First-principles data

the gas-phase reaction Fe(C6H6)(C4H6) → Fe(C6H6) + butadiene, C4H6: butadiene by a collision-limit estimate on PBE0-D3(BJ) (remark: not checked against measurements; the functionals disagree widely) → upper-limit estimate of log10(k_∞ / s⁻¹) at T = 200 °C -2.8, upper-limit estimate of log10(k_∞ / s⁻¹) at T = 300 °C 1.2, upper-limit estimate of log10(k_∞ / s⁻¹) at T = 400 °C 4.0